Simulation summary

Within rev-vdW-DF2, 2H-WTe2 is found to have a volume of 25.5 Å³/atom.